Calculated properties

## nickel disilicide in Fm$\bar{3}$m
RPBE on rescaled r2SCAN geometries results
formation energy: -0.3 eV/atom
measured: formation enthalpy = -0.325 eV/atom (298 K)

## titanium monosilicide in Pnma
r²SCAN results
formation energy: -0.8 eV/atom
measured: TiSi (orthorhombic, Pnma): formation enthalpy = -39.2 kcal/mol